PdZn2Al (F-43m) | PBEsol | D_calc 7.82 g/cm³ | DOS(EF) 0.20 per eV per atom
Mg3AsN (Cmcm) | r²SCAN+rVV10 | D_calc 3.48 g/cm³ | energy relative to competing phases 197 meV/atom | energy of cohesion 3.38 eV/atom | DOS(EF) 0.19 per eV per atom